| Crystal | Symmetry | System | Theory | Remark | Surface energy σ [J m⁻²] |
|---|---|---|---|---|---|
| tetragonal BaIr8P4 | I4/m | (110)-oriented surface, 14.6 Å film | DFT (LDA) | doubtful: it includes the strain energy of another functional's geometry | 2.5 |
| Ca3SiO4Br2 | P-1 | (010) surface, 14.6 Å film | DFT-HSE06 | doubtful: it includes the strain energy of another functional's geometry | 0.4 |
| LaPdSn2 | Cmcm | (001) surface, 6.9 Å film | optB88-vdW | doubtful: it includes the strain energy of another functional's geometry | 0.8 |
| cubic Mg2Sc6N | Fm-3m | (111)-oriented surface, 20.9 Å film | MACE-MPA-0 (machine-learned potential) | - | 1.1 |
| monoclinic ordered PbS0.25Se0.5Te0.25 | C2/m | (001)-oriented surface, 21.3 Å film | DFT-PBEsol | - | 0.5 |
| trigonal Ir2Co3Ag | P3m1 | (11-20)-oriented surface, 6.6 Å film | SevenNet-0 (machine-learned potential) | - | 2.2 |
| hexagonal Pt2Cu | P6_3/mmc | (0001)-oriented surface, 13.2 Å film | MEAM (force field) | - | 1.3 |
| tetragonal Ti2NbIn | P4/mmm | (110)-oriented surface, 9.4 Å film | MACE-MPA-0 (machine-learned potential) | - | 1.6 |